Computed values

Ca4Bi2S (I41/acd)
functional: r2SCAN+rVV10
mean atomic volume: 32 Å^3/atom

ZnPt2Nb (P4/mmm)
functional: DFT (r2SCAN)
incompressibility: 217 GPa

RhP3O9 (Cc)
functional: DFT (r2SCAN)
elastic modulus c44: 49.2 GPa
elastic modulus c55: 56.7 GPa
elastic modulus c66: 61.4 GPa
elastic modulus c15: -18.4 GPa
elastic modulus c25: 12.1 GPa
elastic modulus c35: 3.1 GPa

Na5BiO5 (C2/m)
functional: r2SCAN with spin–orbit coupling
r2SCAN E_g w/ SOC: 1.56 eV